Simulation summary

Q: What does rev-vdW-DF2 give for SiH3 on the Ni-terminated (100) surface of δ-Ni2Si (axes b < a < c) bearing 5.7 Cl atoms per nm² (cell cross-section 1.05 nm^2)?
A: The d(Si_ads–Ni_surf), shortest is 2.30 Å, the d(H_ads–Ni_surf), shortest is 1.62 Å and the longest Si–H bond in the adsorbed species is 1.67 Å.